First-principles data

[MACE-MPA-0 (machine-learned potential)] CaFCl (space group P4/nmm), +0.75% biaxial strain in the (001) plane: E(ε) − E(0) = 0.499 meV per atom, mean in-plane stress (negative in compression) = 0.599 GPa
[DFT (PBEsol)] Sn2GeTe3 (space group #164), +1.2% uniaxial deformation along [1-100]: E(ε) − E(0) = 0.200 meV per atom, uniaxial stress (tension positive) = 0.360 GPa
[SevenNet-0 (machine-learned potential)] Ba2LaAg3O6 (space group #123), (110) in-plane biaxial strain of +1.5%: E(ε) − E(0) = 2.604 meV per atom, mean in-plane stress (negative in compression) = 1.499 GPa
[PET-OMAD-S (machine-learned potential)] GeSiO4 (space group P21/c), -1% uniaxial strain along [100]: E(ε) − E(0) = 0.864 meV per atom, uniaxial stress (tension positive) = -3.230 GPa